1. CoAl(110) on Ta-ended TaN(10−12) (tungsten carbide structure): r2SCAN+rVV10 work of separation 3.75 J m⁻², adhesion work (no more than twice the surface energy of the metal) 3.75 J m⁻², wetting angle 66.2 °, vertical distance across the interface 2.03 Å
2. P4/mmm K2PtCl4(111) on P4/mmm K2PdCl4(111): r2SCAN+rVV10 work of separation 0.458 J m⁻², closest atomic contact across the interface 3.18 Å, interfacial dipole shift -0.142 eV
3. TiN(001) on Mg2SiO4(100) (olivine structure): r2SCAN+rVV10 (remark: this method failed a lab check: a work of adhesion's change between two substrates) work of separation 1.32 J m⁻², adhesion work (no more than twice the surface energy of the metal) 1.32 J m⁻², wetting angle 105 °
4. Pm-3m Fe4N(100) on I-42d ZnSiAs2(100), fit 2: r2SCAN+rVV10 (remark: this method failed a lab check: work of separation) work of separation 2.26 J m⁻²